Simulation summary

bare Ru(0001) versus amorphous SiO2 with 4.1 OH per nm², initial uptake of tetrakis(ethylmethylamido)hafnium after the inhibitor butanal (100 Pa; a full layer wherever it stays), precursor at 10 Pa by transition-state theory on r²SCAN+rVV10 (no better than guessing on published processes) (remark: this method missed its lab check on sticking probabilities; first steps on ideal surfaces, not a film's selectivity; one patch of a glass that a learned potential made; the slab has a lower form; this approach missed its lab check on selectivity; uptake on Ru(0001) may be too high; uptake on SiO2 may be too high) => lg of the substrate-to-substrate uptake rate ratio, Ru(0001) divided by SiO2, T = 150 °C -14.5, lg of the substrate-to-substrate uptake rate ratio, Ru(0001) divided by SiO2, T = 250 °C -13.8, lg of the substrate-to-substrate uptake rate ratio, Ru(0001) divided by SiO2, T = 350 °C -13.3